r2SCAN+rVV10 gives the etch step (*Ge)2SiCl2 + HCl(g) → (*Ge)SiCl3 + *GeH (HCl breaking the Si-Ge back bond; once the site has reacted with 1 HCl) on (100) surface of Si₀.₅Ge₀.₅ in the 2×1 reconstruction with one Cl at each end of every dimer (central Si with r(Si–Cl) = 2.05, 2.07 Å and r(Si–Ge) = 2.40, 2.41 Å before reaction, scissile bond 2.41 Å, A_cell = 1.22 nm²) (remark: not checked against measurements; includes the strain of a crowded layer; one random arrangement of the alloy) an adsorption energy before reaction (negative if bound) of -0.18 eV and a reaction energy (from the separated reactants to the product, at the best site found) of -0.59 eV.
RPBE//r2SCAN+rVV10 predicts that the etch step ClF3(g) → ClF2 (on 1 O) + F (on 1 Ti) (ClF3 breaking its Cl-F bond) on bare r-TiO₂(110) (r = rutile) (1.15 nm² surface cell) (remark: not checked against measurements; sensitive to the slab's thickness) has an adsorption energy before reaction (negative if bound) of 0.10 eV and a reaction energy (from the separated reactants to the product) of -0.87 eV.
rev-vdW-DF2//r2SCAN+rVV10 gives the etch step (*O)2SiF2 + HCl(g) → (*O)SiClF2 + *OH (HCl breaking the Si-O back bond; once the site has reacted with 1 HF) on α-cristobalite SiO₂(101) with 4.9 single Si-OH groups per nm² (1.63 nm² surface cell) (remark: not checked against measurements) an adsorption energy before reaction (negative if bound) of -0.48 eV, a reaction energy (from the separated reactants to the product) of 0.22 eV and a reaction energy (from the separated reactants to the product, at the best site found) of 0.04 eV.
HSE06-D3(BJ)//r2SCAN+rVV10 gives the etch step Cl2(g) → Cl (held as an anion, near the surface but with no covalent bond to it) + Cl (on a further Si and a further Si), with the surface's Si-Si parted (the first reaction of Cl2 near the Ge-Si back bond of (*Si)2(*SiCl)GeCl; Ge in place of the reacting Si atom) on Si(100)(2×1)-Cl, one Cl atop each dimer atom (1.18 nm² surface cell) (remark: not checked against measurements) an adsorption energy before reaction (negative if bound) of -0.21 eV and a reaction energy (from the separated reactants to the product) of 0.47 eV.
HSE06-D3(BJ)//r2SCAN+rVV10 predicts that the reaction N-SiH2I* + H → N-SiHI* + H2 (hydrogen abstraction by a radical; following N-H* + SiH2I2 → N-SiH2I* + HI; the grafted Si is bonded to one NH of the surface) on β-Si3N4(0001) with 6.0 NH2 and 6.0 NH per nm² (1.50 nm² cell) (remark: not checked against measurements; no other adsorption site was searched) has an adsorption energy before reaction (negative if bound) of -0.01 eV.
HSE06-D3(BJ)//r2SCAN+rVV10 gives the reaction SiHCl3(g) → SiCl3* + H* (dissociative adsorption) at the two atoms of one dimer (bare Ge and bare Ge) on 2×1-reconstructed clean Ge(001) (2.56 nm² surface cell) (remark: not checked against measurements) an adsorption energy before reaction (negative if bound) of -0.67 eV and a reaction energy (from the separated reactants to the product) of -1.94 eV.